HfMoC2 [P-3m1]
functional: DFT (LDA)
average DOS within approximately ±0.4 eV of the Fermi level: 0.423 states/eV per atom

TaMoS₄ [P-6m2, hexagonal]
functional: rev-vdW-DF2
ρ: 5.999 g/cm3
average nearest-neighbor distance: 2.444 Å
a: 3.248 Å
c-axis length: 12.27 Å
mean S–neighbor distance (3 nearest neighbors): 2.444 Å

MoSSe, freestanding sheet, bilayer, parallel stacking, S above a hollow site
functional: DFT (LDA)
remark: doubtful
electron affinity (EA): 3.9 eV

TiPtSi [F-43m, cubic]
functional: DFT (LDA)
average electron effective mass: 0.52 m_e

Sc2V2AlGaAs2 [Pm], 1 + 1 superlattice
functional: DFT (PBEsol)
ρ: 5.621 g/cm3
average nearest-neighbor distance: 2.560 Å
a: 5.170 Å
lattice constant b: 3.729 Å
c-axis length: 6.717 Å
β angle of the conventional unit cell: 90.09 degrees

ordered WS₀.₅Se₁.₅ [P3m1, trigonal]
functional: DFT (LDA)
volume per atom: 19 Å^3/atom

NbWS₂Se₂ [Pm, monoclinic], 1:1 superlattice
functional: PBE+D3(BJ)
calculated bandgap energy: 0.0 eV

HfSTe, freestanding sheet
functional: DFT (PBE)
remark: doubtful
electron affinity (EA): 4.7 eV